First-principles data

crystal & symmetry & case & method & remark & result \\
\hline
β-silicon nitride & P6$_{3}$/m, #176 & (C$_{\mathrm{Si}}$–Al$_{\mathrm{Si}}$) defect complex, charge 0, spin 1/2, about C1 symmetry, nucleus: Si with 4 N at 1.71 to 1.75 Å, 3.32 Å from the atom with the most spin & HSE06 & - & N↑ − N↓ in the atom's Voronoi cell 0.001 electrons; s contribution to the site's PAW-sphere spin magnetisation -0.001 electrons; integrated p spin density inside the atomic PAW sphere -0.001 electrons; d-projected spin magnetization within the atom's PAW sphere 0.002 electrons \\
amorphous Al$_{2}$O$_{3}$ with 7.2 OH/nm² & - & reaction O-H* + Ru(EtCp)(dmpd) → O-Ru(dmpd)* + EtCpH (Ru(EtCp)(dmpd) = (2,4-dimethylpentadienyl)(ethylcyclopentadienyl)ruthenium), 1.11 nm² cell, gas at 10 Pa & transition-state theory on ωB97M-V//r²SCAN+rVV10 & r2SCAN+rVV10 missed its lab check on sticking probabilities; crowded by its periodic images; one patch of a glass that a learned potential made; the slab has a lower form; with estimated vibrations & base-10 logarithm of the per-site net rate in s⁻¹ at 150 °C, assuming no competing reactions -21.3; base-10 logarithm of the per-site net rate in s⁻¹ at 250 °C, assuming no competing reactions -16.7; base-10 logarithm of the per-site net rate in s⁻¹ at 350 °C, assuming no competing reactions -14.0; base-10 logarithm of the per-site net rate in s⁻¹ at 450 °C, assuming no competing reactions -12.1 \\
gaseous MoI & - & name: molybdenum monoiodide & ωB97M-V//ωB97X-D3(BJ) & not checked against measurements; includes a large, rough spin-orbit shift & vertical IP 7.86 eV; adiabatic ionization energy 7.85 eV \\
P at the Σ19 (116)[1-10] symmetric tilt grain boundary in bcc Mo & - & one solute atom per 0.61 nm² & PBEsol & only its sign in r2SCAN was checked against measurements & ΔW$_{sep}$ per solute atom (Rice-Wang), as-cleaved solute site, negative for embrittlement -0.38 eV \\
AlN & P63mc & cleavage through a sheet of In on Al sites in the (10-10) plane, wurtzite structure, 1.62 In per nm² or 1 per 4 primitive cells of the plane, neutral cell, cut between atomic planes 1.79 Å apart, with Al and N outermost on both sides, with In on the relaxed surface after cleaving & r2SCAN & - & q$_{Bader}$(In) 1.45 e; d$_{min}$(In-N) 2.031 Å; height of indium relative to the outermost substrate atom 0.07 Å \\
Ru(0001) surface with a 1/4 ML p(2×2) oxygen adlayer in hcp hollow sites & - & surface Ru atom (bonded to O and 9 Ru, and to Cl of the adsorbate; 1.1 Å below the adsorbate-free surface's top heavy atom; one of 2 alike) beside reacted SnCl4 (split into Cl3Sn (on O and Ru) and Cl (on Ru)), coverage 0.99 per nm² & PBEsol ΔSCF on r²SCAN+rVV10 geometries & its lab check passed, but had no case like this; other products may be lower & Ru 3d5/2 BE (vs. E$_{F}$, one-point calibration to experiment) 280.14 eV; Ru 3d5/2 core-level shift with respect to the substrate line 0.14 eV \\
gas-phase formation of the bare In⁺ ion via e⁻ + In(NH$_{3}$) → In⁺ + NH$_{3}$ + 2e⁻ & - & - & B2GP-PLYP-D3(BJ)//ωB97X-D3(BJ) & not checked against measurements & reaction threshold energy from thermochemistry at 0 K 6.00 eV \\
the reaction SiH3* → SiH2* + H* on Mo/Si-terminated tetragonal MoSi2(110) & - & - & rev-vdW-DF2 & - & d(Si–H) at the transition state for the bond being cleaved 2.51 Å; TS imaginary mode frequency with a frozen slab (absolute value) 174 cm^-1; net QTAIM charge on the adsorbate in the transition state -0.36 e; ZPE correction to the forward barrier -0.07 eV \\
surface decomposition of SiHOH* to SiOH* + H* on the Si termination of Mo$_{3}$Si(110) & - & - & rev-vdW-DF2 & - & d(Si–H) at the transition state for the bond being cleaved 2.46 Å; TS imaginary mode frequency with a frozen slab (absolute value) 424 cm^-1; net QTAIM charge on the adsorbate in the transition state -0.31 e; ZPE correction to the forward barrier -0.07 eV \\
In-Ga-Zn oxide (amorphous, 1:1:4 metal atomic ratio) & - & O atom (neighbours Zn at 1.97 Å (which has 5 O), Zn at 1.97 Å (4 O), Zn at 2.00 Å (4 O); H at 2.26 Å; 2.26 Å from the defect) with the most spin in its sphere at interstitial H (charge 0; as H on metal; nearest metals Zn at 1.8 Å, Zn at 1.9 Å, Zn at 2.9 Å, Zn at 2.9 Å and Ga at 3.2 Å) & LAK on r²SCAN geometries & a learned potential made the glass; this form is never the stable one in HSE06 & ¹⁷O isotropic hfcc -75.0 MHz; smallest-magnitude principal component of the oxygen-17 hyperfine interaction -31.0 MHz; ¹⁷O hyperfine tensor eigenvalue of second-largest magnitude -31.0 MHz; principal ¹⁷O hyperfine coupling constant of largest magnitude -165 MHz \\
diffusion of the interstitial C along the coincidence interface of Al3Sc(111) with Ti-terminated TiN(111) & - & matched at 1:4 surface cells, rotated by 0°, TiN strained by -3.4% and -3.4% & PBEsol & the same calculation in r2SCAN missed its lab check; an idealized interface & defect segregation energy, E$_{seg}$, from the Al$_{3}$Sc bulk to the boundary (negative for attraction) -0.71 eV \\
gas-phase reaction Hf(NEtMe)4 + H2O → Hf(NEtMe)3(OH) + HNEtMe & - & - & ωB97M-V//PBE0-D3(BJ) & not checked against measurements & ΔH$_{rxn}$ at 298 K -66.2 kJ mol⁻¹; reaction free energy at 298 K and 1 bar -78 kJ mol⁻¹; reaction free energy at 500 K and 1 bar -89 kJ mol⁻¹; reaction free energy at 700 K and 1 bar -100 kJ mol⁻¹ \\
aqueous species Ca(H$_{3}$SiO$_{4}$)(H$_{2}$O)$_{6}$⁺ & - & pentagonal bipyramidal, singlet, ligand bound by 1 O, protonated at O ×3; ligand, in any protonation state: silicate & ωB97M-V/SMD//B3LYP-D4 with no outer waters & - & IAO partial charge of Ca 1.77 e; intrinsic atomic orbital (IAO) charge of the H$_{3}$SiO$_{4}$ ligand -0.78 e; mean q$_{IAO}$ per H₂O ligand 0.00 e; most positive H atomic charge (IAO) 0.430 e \\
the reactant complex of the gas-phase abstraction IrCl3 + H → IrCl2 + HCl & - & quartet & PBE0-D3(BJ)//ωB97X-D3(BJ) & not checked against measurements; strong spin-orbit coupling is left out & enthalpy minus the summed enthalpies of the isolated reactants, all at 298 K -217.3 kJ mol⁻¹ \\
amorphous HfO$_{2}$ with 6.7 OH/nm² & - & reaction [C5H7O2]* + Hf(NEtMe)4 → NEtMe* + [C5H7O2]Hf(NEtMe)3* (Hf(NEtMe)4 = tetrakis(ethylmethylamido)hafnium) at a full inhibitor layer of acetylacetone (enol) (bound by Hacac + OH* → C5H7O2* + H2O; 3.3 per nm²), 1.19 nm² cell & rev-vdW-DF2//r²SCAN+rVV10 & not checked against measurements; a higher saddle may lie on the way; an unconfirmed saddle; one patch of a glass that a learned potential made & E$_{TS}$ relative to the separated reactants 1.90 eV \\
gas-phase dissociative ionization e⁻ + Ir(acac)(CO)2 → Ir(CO)2⁺ + acac + 2 e⁻ & - & acac: acetylacetonato & r²SCAN-D4//ωB97X-D3(BJ) & not checked against measurements; a ground state's spin is unsure & reaction threshold energy from thermochemistry at 0 K 13.20 eV \\
gas-phase ion-pair formation e⁻ + SbH2(NEtMe) → SbH2⁻ + NEtMe⁺ (rearranged) + e⁻ & - & - & r²SCAN-D4//ωB97X-D3(BJ) & not checked against measurements & reaction threshold energy from thermochemistry at 0 K 5.86 eV \\
isolated neutral H–Sb atom pair & - & lowest electronic state found & scalar-relativistic r²SCAN & - & energy of the highest occupied orbital at an internuclear distance of 1.2 Å -5.83 eV; energy of the highest occupied orbital at an internuclear distance of 1.3 Å -5.79 eV; energy of the highest occupied orbital at an internuclear distance of 1.4 Å -5.77 eV \\
amorphous In-Ga-Zn oxide (In:Ga:Zn = 3:1:1) & - & In atom (bonded to 5 O at 2.05 to 2.17 Å), defect-free, quenched sample 1 & r2SCAN & such values missed their lab check, which had only other elements; a learned potential made the glass & C_Q(¹¹⁵In) 154 MHz; asymmetry parameter of the nuclear quadrupole interaction 0.61 \\
the gas-phase addition MoO2I2 + SiH2Cl2 → MoO(SiH2ClO)ClI2 & - & - & transition-state theory with Eckart tunneling on r²SCAN-D4//ωB97X-D3(BJ) & not checked against measurements; may be far slower at low pressure & log10 rate constant (cm3 molecule-1 s-1, 100 °C, high-P limit) -25.0; log10 rate constant (cm3 molecule-1 s-1, 200 °C, high-P limit) -23.0; log10 rate constant (cm3 molecule-1 s-1, 300 °C, high-P limit) -21.6; log10 rate constant (cm3 molecule-1 s-1, 400 °C, high-P limit) -20.7 \\
bond scission of adsorbed BCl$_{3}$ that gives BCl$_{2}$* and Cl* on rhodium (211) & - & - & rev-vdW-DF2 & - & d(Cl–B) at the transition state for the bond being cleaved 2.17 Å; TS imaginary mode frequency with a frozen slab (absolute value) 192 cm^-1; net QTAIM charge on the adsorbate in the transition state -0.36 e; ZPE correction to the forward barrier -0.02 eV \\
reaction AlCl3* → AlCl2* + Cl* on Al-terminated θ-CuAl2(001) precovered with 15.7 Al per nm² & - & 1.46 nm² cell & harmonic transition-state theory on optB88-vdW//rev-vdW-DF2 & the same calculation in rev-vdW-DF2 missed its lab check on clean surfaces' barriers; may be too fast, as any rise to the separated fragments isn't counted & log₁₀ of the forward rate constant k$_{f}$ (s⁻¹) at 200 °C 10.6; log₁₀ of the forward rate constant k$_{f}$ (s⁻¹) at 300 °C 11.0; log₁₀ of the forward rate constant k$_{f}$ (s⁻¹) at 400 °C 11.3; log10 of the probability of reaction per surface impingement from the gas at 300 °C 0.0 \\
hexagonal boron nitride & - & point defect Li$_{\mathrm{B}}$, in the growth that favours it most, with chemical potentials relative to the elements of -0.68 eV for Li and -1.77 eV for B & r²SCAN+rVV10 with HSE06 band edges & not converged with the cell's size; an unsure finite-size correction; not checked against measurements & formation energy at the VBM for charge state -2 11.44 eV \\
a shorted capacitor of wurtzite Zn0.67Mg0.33O (0001) between N-ended TiN(111) electrodes & - & 8 cation planes thick, ordered alloy with zigzag chains of the rarer cation, rock-salt TiN strained to fit the film, abrupt single-domain model & LDA on r²SCAN+rVV10 geometries & the same calculation in r2SCAN+rVV10 missed its lab check; the electrode is strained by up to 6.1%; an electrode reconstructed; a band edge is near the Fermi level in r2SCAN+rVV10, so carriers may spill into the film; includes any change in the interface's bonding & electron barrier with polarization pointing away from the electrode minus that with it pointing toward the electrode -0.67 eV \\
reaction W(N(CH3)2)* → W* + N(CH3)2* on Si-terminated tetragonal WSi2(112) & - & - & r²SCAN+rVV10//rev-vdW-DF2 & the same calculation in rev-vdW-DF2 missed its lab check; the saddle has no imaginary mode on a rigid slab; the barrier may be too low, as DFT didn't follow the whole path & activation energy from the adsorbed reactant 1.39 eV \\
a single Ru adatom at an A step (with a square microfacet) of Cu(111) & - & - & transition-state theory on RPBE with r²SCAN+rVV10's prefactor & the same calculation in r2SCAN+rVV10 missed its lab check on barriers; the adatom is metastable, as it's lower once it enters or rearranges the surface; only a scale, as the barrier is under 3 kT & hop frequency per pathway on the terrace at 25 °C 8.5e+10 s⁻¹; hop frequency per pathway on the terrace at 100 °C 1.5e+11 s⁻¹; hop frequency per pathway on the terrace at 250 °C 2.9e+11 s⁻¹; hop frequency per pathway on the terrace at 400 °C 4.1e+11 s⁻¹ \\
reactant complex of the gas-phase protolysis WH2Cp2 + CH3OH → WH(CH3O)Cp2 + H2 & - & singlet & PBE0-D3(BJ)//ωB97X-D3(BJ) & not checked against measurements & enthalpy minus the summed enthalpies of the isolated reactants, all at 298 K -30.5 kJ mol⁻¹ \\
Zr$_{2}$NiP & P2$_{1}$/m, #11 & r2SCAN structure, axes b < a < c & HSE06 + Boltzmann transport with a constant mean free path & the same calculation in r2SCAN missed its lab check; so anisotropic that a polycrystal's value can lie far from the mean & 1/(e·abs(mean R$_{H}$)) at 295 K 13.0 ×10²² cm⁻³; Hall mobility at 295 K normalized to a 1 nm mean free path 0.224 cm² V⁻¹ s⁻¹ \\
m-zirconium dioxide & - & point defect Hg$_{\mathrm{Zr}}$, net spin 1 μB at charge -1 and 0 μB at charge -2 & HISS & one charge is never the lowest (negative U); the carrier changes its orbital on the way; the host also self-traps holes; from an extrapolated curve; such barriers missed their lab check, and real ones can be far lower & classical hole trapping barrier from configuration-coordinate potential energy curves, defect charge -2 before capture 0.13 eV \\
gas-phase reaction V(OMe)4 + H2O → V(OH)(OMe)3 + MeOH & - & - & ωB97M-V//PBE0-D3(BJ) & not checked against measurements; the barrier from the reactants' complex may be much higher & enthalpy of activation, ΔH‡, at T = 298 K for a single step, with separated reactants as the zero of enthalpy 17.6 kJ mol⁻¹; one-step free-energy barrier at T = 298 K and p = 1 bar, measured from the isolated reactants 67 kJ mol⁻¹; one-step free-energy barrier at T = 500 K and p = 1 bar, measured from the isolated reactants 98 kJ mol⁻¹; one-step free-energy barrier at T = 700 K and p = 1 bar, measured from the isolated reactants 128 kJ mol⁻¹ \\
amorphous InGaZnO$_{4}$ with 6.9 OH groups/nm² & - & surface O atom (bonded to H and Ga, and to In of the adsorbate; donating an H bond to O; 1.9 Å below the adsorbate-free surface's top heavy atom; one of 2 alike) beside intact adsorbed InCl3, coverage 0.86 per nm² & r²SCAN on r²SCAN+rVV10 geometries & one small patch, and a learned potential made the glass; the surface is metastable, as it has a lower form; partly dissociated, with a bond stretched by over 18%; a bond of the surface opens & ground-state Bader charge of O -1.33 e; atoms-in-molecules (AIM) charge on O with the core vacancy present and its charge counted -0.84 e; difference between the highest and lowest initial-state O 1s shifts of like atoms 0.29 eV \\
unsupported 4-cation-layer slab model of the rutile (P42/mnm) TiO$_{2}$ (110) surface & - & 2×1 cell, with 1 H2O taken up on each face per 38 Å² cell & one-shot HSE06 on r²SCAN+rVV10 orbitals and geometries & not checked against measurements; sensitive to the arrangement of H; the k-mesh can miss a band edge & VBM depth below the mean vacuum level of the two faces 7.28 eV \\